First-principles data

Sc2Co3Al (P63/mmc), (10-10) surface, 8.7 Å film | r²SCAN (remark: doubtful: the reference from which the result counts may be unsound) | surface energy: 1.80 J/m²
CuIn2Se3Cl(010) surface (Cm), slab thickness = 10.2 Å | r2SCAN+D3(BJ)-ATM (remark: doubtful: it includes the strain energy of another functional's geometry) | surface energy: 0.52 J/m²
Co3GaAl2(110) surface (P4/mmm), slab thickness = 6.0 Å | HSE (remark: doubtful: it includes the strain energy of another functional's geometry) | surface energy: 2.30 J/m²
AcZnAsO(100) surface (P4/nmm), slab thickness = 8.3 Å | HSE | surface energy: 0.83 J/m²